Simulation summary

## In4AsSb3 (#65)
PBE results
density of electronic states g(E) within roughly 0.2 eV on either side of the Fermi level: 0.540 states/eV per atom

## zirconium molybdenum nitride ZrMo3N4 (#65)
PBE results
density of electronic states g(E) within roughly 0.2 eV on either side of the Fermi level: 0.612 states/eV per atom

## Mn-Fe-Cd-Sn compound Mn2Fe4CdSn (#166)
TPSS results
density of electronic states g(E) within roughly 0.2 eV on either side of the Fermi level: 1.189 states/eV per atom
spin polarization P close to the Fermi level: -42.65 %
largest local magnetic moment (spin contribution): 2.649 Bohr magnetons

## barium copper phosphide BaCuP (#194)
r²SCAN results
density of electronic states g(E) within roughly 0.2 eV on either side of the Fermi level: 0.166 states/eV per atom

## niobium molybdenum selenide NbMoSe4 (#8), uniaxial ε_[100] = +1.5%, ε⊥ = 0
rev-vdW-DF2 results
density of electronic states g(E) within roughly 0.2 eV on either side of the Fermi level: 0.636 states/eV per atom
E_strain: 0.632 meV per atom
stress along the uniaxial loading direction (positive for tension): 0.722 GPa

## Co-Ni-Pd compound CoNi2Pd2 (#160), same cell size and shape as CoNi2Cu2
vdW-DF results
density of electronic states g(E) within roughly 0.2 eV on either side of the Fermi level: 1.086 states/eV per atom
spin polarization P close to the Fermi level: -63.71 %
largest local magnetic moment (spin contribution): 1.658 Bohr magnetons

## Nb2CN (#44)
PBEsol results
density of electronic states g(E) within roughly 0.2 eV on either side of the Fermi level: 0.498 states/eV per atom
average Fermi velocity: 3.470 10⁵ m/s

## Ti3Hf2C2N3 (Imm2), +1% biaxial strain in the (001) plane
LDA results
density of electronic states g(E) within roughly 0.2 eV on either side of the Fermi level: 0.345 states/eV per atom

## δ′-NbN (P63/mmc), +0.8% biaxial strain in the (0001) plane
LDA results
density of electronic states g(E) within roughly 0.2 eV on either side of the Fermi level: 0.218 states/eV per atom
average Fermi velocity: 4.746 10⁵ m/s

## lithium titanium selenide LiTi3Se6 (#164)
LDA results
density of electronic states g(E) within roughly 0.2 eV on either side of the Fermi level: 0.424 states/eV per atom

## GeSSe, freestanding sheet
vdW-DF2 results
density of electronic states g(E) within roughly 0.2 eV on either side of the Fermi level: 0.255 states/eV per atom

## CsCl-type ruthenium monosilicide, (001)-plane biaxial strain: -1%
r²SCAN results
remark: doubtful: the k-mesh, or the interpolation on it, may be too coarse
density of electronic states g(E) within roughly 0.2 eV on either side of the Fermi level: 0.111 states/eV per atom